Simulation summary

Q: What does r²SCAN+rVV10 give for HgZn$_{2}$Se$_{3}$ (mercury zinc selenide) (space group Cc)?
A: The volume is 24.4 Å^3/atom.

Q: What does r²SCAN give for Mg2GeN2 (space group P42/mbc)?
A: The volume is 11.8 Å^3/atom.

Task: estimate the r²SCAN result for intermetallic Hf$_{6}$MnRu$_{5}$ (space group Immm).
Answer: volume 16.6 Å^3/atom

Task: estimate the r²SCAN result for Ga₃Cu₂Tb (space group P6/mmm, #191).
Answer: volume 16.1 Å^3/atom

Q: What does r²SCAN+rVV10 give for Cs$_{2}$CaCl$_{4}$ (cesium calcium chloride) (space group I4/mmm)?
A: The volume is 34.8 Å^3/atom.

Task: estimate the r²SCANh result for Ag2ZnSiSe4 (space group I-4).
Answer: volume 24.1 Å^3/atom

Task: estimate the r²SCAN result for HfTaC$_{2}$ (hafnium tantalum carbide) (space group R$\bar{3}$m).
Answer: volume 11.7 Å^3/atom

Task: estimate the r²SCAN result for intermetallic NiZn$_{4}$ (space group I4/m).
Answer: volume 12.9 Å^3/atom

Q: What does r²SCAN give for Ag18RhN6Se5O18 (space group P1)?
A: The volume is 14.8 Å^3/atom.

Task: estimate the r²SCAN+rVV10 result for La4Au2O (space group Cmce).
Answer: volume 26.8 Å^3/atom

Q: What does r²SCAN give for HfTaN$_{2}$ (hafnium tantalum nitride) (space group C2/m) (treated as non-magnetic)?
A: The volume is 11.2 Å^3/atom.

Q: What does GGA-PBEsol give for Ba8Sr7Bi8In8IrO48 (space group P1)?
A: The volume is 14.9 Å^3/atom.

Task: estimate the r²SCAN result for intermetallic TaNb$_{2}$W$_{2}$ (space group I4/mmm).
Answer: volume 17.0 Å^3/atom

Task: estimate the r²SCAN+rVV10 result for Ag2 Br6 Te1 (space group R$\bar{3}$).
Answer: volume 29.0 Å^3/atom

Task: estimate the r²SCANh result for Ba24Ge7ReO40 (space group I-4m2).
Answer: volume 17.4 Å^3/atom

Task: estimate the r²SCAN+rVV10 result for Mg$_{2}$Pt$_{5}$Si$_{3}$ (magnesium platinum silicide) (space group Cmc2$_{1}$).
Answer: volume 15.1 Å^3/atom

Q: What does r²SCAN+rVV10 give for Pb2Sb2Te5 (space group P-3m1)?
A: The volume is 33.5 Å^3/atom.

Task: estimate the r²SCAN+rVV10 result for As1 Ge4 Th5 (space group I4/m).
Answer: volume 27.8 Å^3/atom

Task: estimate the r²SCAN result for Ca3Cu4 (space group Cmcm).
Answer: volume 20.9 Å^3/atom

Q: What does r²SCAN give for BiWO$_{2}$ (bismuth tungsten oxide) (space group P2/c)?
A: The volume is 16.0 Å^3/atom.

Task: estimate the r²SCAN+rVV10 result for K$_{2}$PtC$_{2}$ (potassium platinum carbide) (space group P$\bar{3}$m1).
Answer: volume 23.2 Å^3/atom

Task: estimate the r²SCANh result for Cr11 S1 Si24 (space group F222).
Answer: volume 11.7 Å^3/atom

Q: What does HSE give for GdGaO3 (space group Pnma)?
A: The volume is 11.2 Å^3/atom.

Q: What does r²SCAN+rVV10 give for phenakite-type LiZnAsO$_{4}$?
A: The volume is 12.6 Å^3/atom.